First-principles data

According to DFT-r2SCAN, Al7Ge2 [R-3m, No. 166] has a formation energy of 0.12 eV/atom.
According to DFT-r2SCAN, Cs16O29W7 [Pm, No. 6] has a formation energy of -2.29 eV/atom.
At the DFT-HSE06 level, CsTiTaO5 [Pnma] shows a formation energy of -2.91 eV/atom.
At the DFT-r2SCAN level, Ca2Pd [P-62m, No. 189] shows a formation energy of -0.51 eV/atom.
At the DFT-r2SCAN level, IrLiMgO16Pt2Ru3 [Imm2, No. 44] shows a formation energy of -1.13 eV/atom.
According to DFT-r2SCAN, NaCuSnTe2 [Pnma] has a formation energy of -0.44 eV/atom.
According to DFT-r2SCAN, PdSbSe [P213] has a formation energy of -0.44 eV/atom.
According to DFT-r2SCAN, BaI6Mg2 [P-31m, No. 162] has a formation energy of -1.46 eV/atom.